DFT results

formula & system & theory & remark & result \\
\hline
amorphous SiO2 with 4.1×10¹⁴ OH/cm² & HfCl4 adsorbed on a full inhibitor layer of octylphosphonic acid (bound by OctPO3H2 + OH* → PC8H18O3* + H2O; 4.1 per nm²), less one molecule per cell,, 1.45 nm² cell & ωB97M-V//r2SCAN+rVV10 & not checked against measurements; it binds more strongly between the inhibitors; one patch of a glass that a learned potential made; the reference layer relaxed to a lower form; the slab has a lower form & molecular E_ads, negative for exothermic adsorption -0.69 eV \\
bare Cu(111) surface & reaction C6H9* + H2O → BuCCH + OH* at a full inhibitor layer of 1-hexyne (bound by BuCCH → C6H9* + ½ H2; 6.1 per nm²), 1.48 nm² cell, gas at 10 Pa & transition-state theory on r2SCAN+rVV10 & this method missed its lab check on layers' densities and losses; includes a rearrangement of the surface & Arrhenius E_a of the reaction from the adsorbed state at 250 °C 0.58 eV; log10(ν / s⁻¹) of the reaction out of the adsorbed state at 250 °C 10.9; log10 of the forward rate constant from the adsorbed state (s⁻¹) at 250 °C 5.3 \\
amorphous HfO2 with 6.7 OH per nm² & HfCl4 adsorbed on a full inhibitor layer of HCOOH (bound by HCOOH + OH* → CHO2* + H2O; 6.7 per nm²), 1.19 nm² cell & rev-vdW-DF2//r2SCAN+rVV10 & not checked against measurements; one patch of a glass that a learned potential made & molecular E_ads, negative for exothermic adsorption -1.03 eV \\
bare W(110) surface & reaction MoOF4 → MoF4* + O* at a full inhibitor layer of butanethiol (bound by BuSH → C4H9S* + ½ H2; 6.1 per nm²), 1.48 nm² cell & optB88-vdW//r2SCAN+rVV10 & not checked against measurements; the inhibitors move aside, over an unknown barrier & ΔE, separated reactants → adsorbed products -1.61 eV \\
clean TiN(100) & reaction [C5H7O2]* + Mo(CO)6 → [C5H7O2]Mo(CO)5* + CO at a full inhibitor layer of acetylacetone (enol) (bound by Hacac → C5H7O2* + ½ H2; 3.4 per nm²), less one molecule per cell,, 1.78 nm² cell, gas at 10 Pa & transition-state theory on r2SCAN+rVV10 & not checked against measurements; from a constrained structure, not a true saddle; with estimated vibrations & log10(ν / s⁻¹) of the reaction out of the adsorbed state at 250 °C 10.6; log10 of the forward rate constant from the adsorbed state (s⁻¹) at 250 °C -9.8 \\
bare Ru(0001) surface & reaction HfCl4 → HfCl4* (between the inhibitors) at a full inhibitor layer of butyltrihydroxysilane (bound by Si(nBu)(OH)3 → SiC4H11O3* + ½ H2; 5.1 per nm²), less one molecule per cell,, 1.57 nm² cell & optB88-vdW//r2SCAN+rVV10 & not checked against measurements; the reference layer relaxed to a lower form; the top may be a constrained point on the way into the layer & saddle-point energy relative to the isolated reactants 0.34 eV; reaction barrier from the adsorbed state 0.92 eV \\
(OH + H)/Si(100)-(2×1) (1 OH and 1 H per dimer, all OH on the same side of the row) & MoCl5 adsorbed on a full inhibitor layer of (dimethylamino)trimethylsilane (bound by SiMe3(NMe2) + H* → SiC3H9* + C2H7N; 3.4 per nm²), 1.18 nm² cell & r2SCAN+rVV10 & - & minimum interatomic distance between Cl of the adsorbed molecule and H of the inhibitor layer 2.83 Å; elevation of the precursor's Mo above the highest non-hydrogen atom of the undisturbed layer 2.9 Å \\